Computed values

4H-SiC/niobium pentoxide interface; r2SCAN with hybrid band edges (remark: a learned potential made the glass); hole barrier: 2.31 eV
AlNi on amorphous Al2O3; r2SCAN with HSE06 band edges (remark: a learned potential made the glass; doubtful); hole barrier: 4.55 eV
Al3Be on amorphous SiO2; r2SCAN with HSE06 band edges (remark: a learned potential made the glass; doubtful); hole barrier: 5.39 eV
Co₃Sc in contact with zirconia; r2SCAN with HSE06 band edges (remark: a learned potential made the glass; doubtful); hole barrier: 4.11 eV
gallium nitride/Al₀.₉Zn₀.₁O₁.₄₅ interface; r2SCAN with hybrid band edges (remark: a learned potential made the glass); hole barrier: 1.41 eV
La₃Mg in contact with alumina; r2SCAN with HSE06 band edges (remark: a learned potential made the glass; doubtful); hole barrier: 5.02 eV
gallium nitride/Zr₀.₆Al₀.₄O₁.₈ interface; r2SCAN with hybrid band edges (remark: a learned potential made the glass); hole barrier: 1.26 eV
Cd₃Sr in contact with silica; r2SCAN with HSE06 band edges (remark: a learned potential made the glass; doubtful); hole barrier: 6.08 eV
Bi₃Ir in contact with hafnium oxide; r2SCAN with HSE06 band edges (remark: a learned potential made the glass; doubtful); hole barrier: 3.52 eV
CoNb in contact with silica; r2SCAN with HSE06 band edges (remark: a learned potential made the glass; doubtful); hole barrier: 5.37 eV
SnZr on amorphous SiO2; r2SCAN with HSE06 band edges (remark: a learned potential made the glass; doubtful); hole barrier: 5.02 eV
In3Ti on amorphous ZrO2; r2SCAN with HSE06 band edges (remark: a learned potential made the glass; doubtful); hole barrier: 4.02 eV
Zr3Nb on amorphous HfO2; r2SCAN with HSE06 band edges (remark: a learned potential made the glass; doubtful); hole barrier: 4.31 eV
rhenium monosilicide in contact with zirconia; r2SCAN with HSE06 band edges (remark: a learned potential made the glass; doubtful); hole barrier: 3.87 eV
Ti₃Sr in contact with zirconia; r2SCAN with HSE06 band edges (remark: a learned potential made the glass; doubtful); hole barrier: 4.43 eV
gallium nitride/Al₀.₉Ho₀.₁O₁.₂₉N₀.₁₄ interface; r2SCAN with hybrid band edges (remark: a learned potential made the glass; 4f levels left out); hole barrier: 0.727 eV